Computed values

At the a photodiode's simulation (drift-diffusion, with HSE06's gap and AMSET on r²SCAN's bands) level, V2O5 (space group C2/m, monoclinic) (wavelength: 248, thickness: 2000, diameter: 80, bias: 5, gap: HSE06, bands: semilocal) shows a photodiode quantum efficiency (QE) at 248 nm of 100 %.